DFT results

crystal & space group & method & remark & alloy formation enthalpy from the P31c parent compounds Bi$_{2}$O$_{3}$ and Bi$_{2}$S$_{3}$ [meV atom⁻¹] \\
\hline
Bi$_{4}$S$_{3}$O$_{3}$ & Cc, no. 9 & DFT-r2SCAN & doubtful: it includes the strain energy of another functional's geometry & 36.80 \\